DFT results

formula	case	functional	remark	energy change on moving from the main interface site to an interstitial site in the bulk of silicon [eV]	interfacial interstitial energy relative to the main interface site [eV]	ΔE (interstitial in Er3Si5 interior minus main interface site) [eV]
O as an interstitial at the interface of Er3Si5(0001) on Si(111)	1.3×10¹⁴ per cm²	hybrid DFT (HSE06)	another sort of site lies lower; an idealized interface; the same calculation in r2SCAN failed its lab check	1.61	0.00	1.07